Q: What does r2SCAN+rVV10 give for SrTiO₃ with the perovskite structure (+3% biaxially strained (111) film, Cc structure) (remark: not checked against measurements)?
A: The mean bond length of Sr is 2.770 Å, the shortest bond of Sr is 2.638 Å, the effective coordination number of Sr is 11.3, the largest displacement of Sr from its ideal site is 0.15 Å, the mean bond length of Ti is 1.950 Å and the shortest bond of Ti is 1.865 Å.